DFT results

Task: estimate the r2SCAN+rVV10 result for B-substituted wurtzite AlN (8.33% cation-site substitution) (0 GPa, Al44B4N48 quasirandom supercell, single configuration, one polar domain) (remark: this method missed its lab check).
Answer: piezoelectric coefficient d33 4.6 pm/V, piezoelectric coefficient d31 -1.9 pm/V, piezoelectric coefficient d15 -1.9 pm/V and effective thin-film piezoelectric constant d33,f, clamped in plane, along c 3.51 pm/V

Q: What does r2SCAN+rVV10//rev-vdW-DF2 give for WOI adsorbed on W(110) (remark: the same calculation in rev-vdW-DF2 missed its lab check)?
A: The adsorption energy (negative values indicate binding) is -7.05 eV and the formation energy taking W(s), HI(g), H2O(g) and H2(g) as the reference states is -2.99 eV.

Task: estimate the PBEsol ΔSCF on r2SCAN+rVV10 geometries result for a C atom (bonded to 3 H and Si) of intact adsorbed SiMeCl3 on amorphous Al2O3 with 7.2 OH per nm² (coverage 0.90 per nm²) (remark: its lab check passed, but had no case like this; one small patch, and a learned potential made the glass; the surface is metastable, as it has a lower form; at best metastable, as a reacted form is lower; a bond of the surface opens).
Answer: C 1s binding energy (referenced to the vacuum level of the adsorbate-free surface, calibrated to one measured line) 289.12 eV

Task: estimate the RPBE ΔSCF on r2SCAN+rVV10 geometries result for a surface Ti atom (bonded to 8 Si, and to F of the adsorbate; 0.1 Å above the adsorbate-free surface's top heavy atom; one of 4 alike) beside reacted MoF6 (split into F4Mo (on Si and Ti) and 2 × F (on Ti)) on bare C54-TiSi2(001) (coverage 0.64 per nm²) (remark: its lab check passed, but had no case like this; the thin slab distorts; the surface is metastable, as it has a lower form; its calibration, in a metal, may not carry over; other products may be lower).
Answer: binding energy of the Ti 2p3/2 photoemission line (zero at the Fermi level, calibrated using one measured line) 454.26 eV

Q: What does r2SCAN+rVV10 on r2SCAN geometries give for an extra Ni atom in organosilicate glass (SiCOH) with two methyl groups to three Si (charge 0, mean over cells) (remark: not checked against measurements; the glass is a bond-switching model; a saddle is unconfirmed)?
A: The migration barrier over 10 Å from the lowest-energy site is 1.46 eV.

Task: estimate the transition-state theory on ωB97M-V//r2SCAN+rVV10 result for the ligand transfer F* + SiCl3(CH3) → Cl* + SiFCl2(CH3), which hands Cl to a top Zn atom (originally bonded to 4 F and 1 O) on fluorinated wz-ZnO(10-10), 11.9 F nm⁻² (1.34 nm² surface cell) (remark: r2SCAN+rVV10 missed its lab check on barriers; the surface is metastable, as it has a lower form).
Answer: log10 of the reaction rate per free site (s⁻¹) from the gas at 1 Torr and 150 °C -0.2, log10 of the reaction rate per free site (s⁻¹) from the gas at 1 Torr and 250 °C -0.1, log10 of the reaction rate per free site (s⁻¹) from the gas at 1 Torr and 350 °C 0.0, log10 of the rate constant (s⁻¹) from the adsorbed state at 150 °C 4.8, log10 of the rate constant (s⁻¹) from the adsorbed state at 250 °C 6.1 and log10 of the rate constant (s⁻¹) from the adsorbed state at 350 °C 7.0

Task: estimate the HSE06 on r2SCAN geometries result for an In atom (neighbours O at 2.09, 2.10, 2.13, 2.15 and 2.32 Å; nearest metal Zn at 2.90 Å; 4.39 Å from the defect) at interstitial H (charge 0; as H on metal; nearest metals Zn at 1.7 Å, Zn at 2.2 Å, Zn at 2.6 Å, In at 2.6 Å and Zn at 2.6 Å) in amorphous In-Zn oxide (In:Zn = 1:5) (remark: a learned potential made the glass; this method's Ga and In couplings were 30 to 70% too small in two measured radicals; the isotropic part lacks core polarization; this form is never the stable one in HSE06).
Answer: A_iso(¹¹⁵In) 55.3 MHz, ¹¹⁵In A-tensor principal value (smallest by absolute value) 50.7 MHz, middle eigenvalue of the In-115 hyperfine matrix (ordered by magnitude) 50.8 MHz and strongest principal hyperfine coupling to the indium-115 nucleus 64.4 MHz

Q: What does transition-state theory on r2SCAN+rVV10 give for the reaction [C4H9S]* + Mo(cht)(CO)3 → [C4H9S]Mo(cht)(CO)2* + CO (Mo(cht)(CO)3 = tricarbonyl(cycloheptatriene)molybdenum) at a full inhibitor layer of butanethiol (bound by BuSH → C4H9S* + ½ H2; 5.9 per nm²) on bare Mo(110) (1.54 nm² cell, gas at 10 Pa) (remark: not checked against measurements; a higher saddle may lie on the way; a spectator ligand has slipped on or left its metal; from a constrained structure, not a true saddle; the products lie above the transition state; with estimated vibrations)?
A: The Arrhenius Ea of the reaction from the adsorbed state at 250 °C is 2.04 eV, the log10 of the prefactor of the reaction from the adsorbed state in s⁻¹ at 250 °C is 9.7, the log10 of the first-order rate constant for reaction of the adsorbed species, in s⁻¹, at 250 °C is -9.9 and the decadic logarithm of the reaction probability per incident molecule at 250 °C is -25.3.

Task: estimate the transition-state theory with Eckart tunneling on ωB97M-V//ωB97X-D3(BJ) result for the gas-phase abstraction Mo(N(CH3)2)4 + H → Mo(CH3NCH2)(N(CH3)2)3 + H2 (remark: not checked against measurements; in ωB97M-V at 300 °C it's limited by collisions, so only an upper bound; part of the path wasn't followed, so the barrier may be higher; overstated, as the saddle lies below the reactants).
Answer: log10 of the high-pressure-limit rate constant (cm³ molecule⁻¹ s⁻¹) at 100 °C -8.7, log10 of the high-pressure-limit rate constant (cm³ molecule⁻¹ s⁻¹) at 200 °C -8.6, log10 of the high-pressure-limit rate constant (cm³ molecule⁻¹ s⁻¹) at 300 °C -8.6 and log10 of the high-pressure-limit rate constant (cm³ molecule⁻¹ s⁻¹) at 400 °C -8.6

Task: estimate the scalar-relativistic ωB97M-V result for an isolated Li⁰–Nb⁰ atom pair (lowest state found, E(AB) − E(A) − E(B)) (remark: not checked against measurements).
Answer: interaction energy at a separation of 0.35 Å 780.4 eV, interaction energy at a separation of 0.4 Å 559.3 eV, interaction energy at a separation of 0.45 Å 406.6 eV, interaction energy at a separation of 0.5 Å 300.4 eV, interaction energy at a separation of 0.6 Å 172.9 eV and interaction energy at a separation of 0.7 Å 105.8 eV

Q: What does r2SCAN on r2SCAN+rVV10 geometries give for a C atom (bonded to 2 O and C) of intact adsorbed acetic acid on amorphous HfO2 surface at a coverage of 6.7 OH per nm² (adsorbed at an areal density of 0.84/nm²) (remark: one small patch, and a learned potential made the glass)?
A: The ground-state Bader charge of C is 1.62 e.

Q: What does r²SCAN give for W on Zr's site in monoclinic ZrO2 (P21/c) (net spin 0 μB at charge +2 and 1 μB at charge +1) (remark: such values missed their lab check)?
A: The emission FWHM at 0 K for electron capture in charge state +2 is 0.53 eV.

Q: What does r2SCAN with semicore states give for a Zn atom (bonded to 5 O at 1.99 to 2.35 Å) in amorphous ternary oxide containing gallium and zinc in a mole ratio of 1 to 1 (defect-free, melt-quenched sample 1) (remark: such values missed their lab check; a learned potential made the glass)?
A: The zinc-67 quadrupolar coupling C_Q is -14.9 MHz.

Q: What does r²SCAN give for wurtzite CuI, 180° domain wall, (10-10) wall plane (IDB* model of the zigzag inversion domain boundary, ε11 = ε22 = +3% (3 = polar axis)) (remark: not checked against measurements)?
A: The domain wall energy density is 47.7 mJ/m², the DW migration barrier (whole wall, one step) is 74.4 mJ/m² and the ΔP across the domain wall is 48.7 μC/cm2.

Task: estimate the HSE06+rVV10 on r2SCAN+rVV10 geometries result for one Pt atom on free-standing pristine graphene, at 2% biaxial tension (remark: not checked against measurements; assumes that the spin changes freely).
Answer: cross-layer diffusion barrier starting at the landing site 9.35 eV

Task: estimate the r²SCAN result for an In atom (neighbours O at 2.04, 2.08, 2.09 and 2.09 Å; H at 2.21 Å; nearest metal Zn at 3.12 Å; 2.21 Å from the defect) at interstitial H (charge 0; as H on metal; nearest metals Zn at 2.0 Å, In at 2.2 Å, Zn at 2.6 Å, In at 2.8 Å and In at 3.1 Å) in amorphous InGaZnO_x (In/Ga/Zn molar ratio 4/1/1) (remark: a learned potential made the glass; the structure isn't a minimum in HSE06; this method's Ga and In couplings were 30 to 70% too small in two measured radicals; the isotropic part lacks core polarization; this form is never the stable one in HSE06).
Answer: A_iso(¹¹⁵In) -307 MHz, ¹¹⁵In A-tensor principal value (smallest by absolute value) -286 MHz, middle eigenvalue of the In-115 hyperfine matrix (ordered by magnitude) -315 MHz and strongest principal hyperfine coupling to the indium-115 nucleus -320 MHz

Q: What does r2SCAN on HSE06 geometries give for a vacancy of N in wurtzite AlN (P63mc) (charge 0, spin 1/2, about Cs symmetry, nucleus: N with 4 Al at 1.88 to 1.89 Å, 3.74 Å from the atom with the most spin, mean of 2 alike) (remark: in a test radical the isotropic part was over 25% off the all-electron value)?
A: The isotropic hyperfine parameter A_iso of ¹⁴N is 14.3 MHz and the nitrogen-14 anisotropic hyperfine parameter (A∥ − a)/2 is 1.60 MHz.

Task: estimate the PBE0-D3(BJ)//ωB97X-D3(BJ) result for the gas-phase dissociative electron attachment e⁻ + SiH2(PMe3) → SiH2⁻ + PMe3 (remark: not checked against measurements).
Answer: 0 K thermochemical limit for the reaction 0.66 eV

Q: What does r2SCAN with HSE06 band edges give for a Cr interstitial defect in B20 RuSi (remark: an unsure finite-size correction; a lower state may be missing; this method missed its lab check on levels)?
A: The zero-phonon line energy E_ZPL for capture of an electron by the defect with charge +3 is 0.37 eV, the relaxation energy for electron capture in charge state +3 is 0.01 eV and the emission FWHM at room temperature for electron capture in charge state +3 is 0.05 eV.

Q: What does ωB97M-V/SMD//B3LYP-D4 give for the aqueous cleavage of the Si-Si bond of SiH2-SiH2 in the ring SiH2(SiH2)3 (a cluster model of amorphous silicon) by water (3 further explicit waters, in pure water, direct path with no adduct) (remark: this method missed its lab check)?
A: The relative electronic energy of the pre-reactive complex (separated reactants set to zero) is -22.8 kJ/mol, the electronic energy of the first transition state relative to the separated reactants (Si-O forms, Si-Si breaks and H transfer) is 52.5 kJ/mol, the ΔE_elec(separated reactants → IM, bond cleaved, new group on the centre) is 22.7 kJ/mol, the electronic energy of the second saddle point (2 H transferred) relative to the separated-reactant asymptote is 25.3 kJ/mol and the electronic energy of the product complex relative to the isolated reactants is -132.5 kJ/mol.

Task: estimate the r²SCAN result for an O atom (bonded to 1 Ga and 2 Zn; to 1 Ga and 3 Zn without the defect; 3.04 Å from the defect) at interstitial H (charge -1; as H on metal; nearest metals Zn at 1.7 Å, Zn at 2.0 Å, Zn at 2.2 Å, Zn at 3.0 Å and Ga at 3.2 Å) in amorphous ternary oxide containing gallium and zinc in a mole ratio of 1 to 5 (remark: such values missed their lab check; a learned potential made the glass; usually not the lowest form at this charge).
Answer: ¹⁷O NMR quadrupolar coupling parameter C_Q 2.97 MHz and quadrupolar asymmetry parameter ηQ 0.68

Q: What does r²SCAN give for an O atom (bonded to 1 In, 1 Ga and 2 Zn at 1.93 to 2.19 Å) in amorphous phase of InGaZnO4 (270 K/ps quench) (defect-free, melt-quenched sample 6) (remark: such values missed their lab check; a learned potential made the glass)?
A: The ¹⁷O NMR quadrupolar coupling parameter C_Q is -2.89 MHz and the quadrupolar asymmetry parameter ηQ is 0.12.

Q: What does HSE06-D3(BJ)//r2SCAN+rVV10 with a CCSD(T) cluster correction give for the etch step (*Si)(*SiH)2SiH + HCl(g) → (*Si)(*SiH)SiHCl + *SiH2 (HCl breaking the Si-Si chain bond) on hydrogen-terminated silicon (110) with one Si-H bond per top-layer atom (1.25 nm² surface cell) (remark: not checked against measurements)?
A: The adsorption energy ΔE_ads of the unreacted species (more negative = more strongly bound) is -0.13 eV and the relative energy of the product (separated reactants = 0) is 0.13 eV.

Task: estimate the rev-vdW-DF2 result for the reaction Ni(Me-amd)2(g) + 2/3 Si3H8(g) → NiSi2(s) + 2 CH3NC(CH3)NCH2(g) + 11/3 H2(g) (Me-amd: N,N'-dimethylacetamidinate) (remark: this method missed its lab check, putting depositions too far uphill).
Answer: reaction energy without zero-point or thermal corrections 0.30 eV, thermodynamic driving force as ΔG of reaction at 200 °C, each gas at 1 bar -2.39 eV, thermodynamic driving force as ΔG of reaction at 300 °C, each gas at 1 bar -2.86 eV and thermodynamic driving force as ΔG of reaction at 400 °C, each gas at 1 bar -3.33 eV